First-principles data

* Mo2S3Te (C2/m), sheet, 3 layers: LDA reciprocal of the direction-averaged inverse hole effective mass 1.001 m0